Simulation summary

SrZnO2 (R-3m), -1% biaxial strain in the (10-10) plane | r²SCAN+D4 (remark: without LO-TO splitting) | top optical phonon 785 cm-1